According to rev-vdW-DF2, Nb4S3Se2Te3 (space group Pm) has a formation enthalpy of -0.82 eV per atom.

At the PET-OMAD-S (machine-learned potential) level, Au6Ag (space group C2/m) shows a formation enthalpy of -0.02 eV per atom.